Calculated properties

Compound  Space group  System  Method  Remark  Energy per atom referenced to the Cm-ordered phase with 54% unlike pairs [meV per atom]
ordered In$_{0.25}$Al$_{0.5}$Ga$_{0.25}$As$_{0.75}$Sb$_{0.25}$  P1, triclinic  P1 atomic arrangement with 58% mixed pairs  HSE06 hybrid DFT  doubtful: it includes the strain energy of another functional's geometry  0.198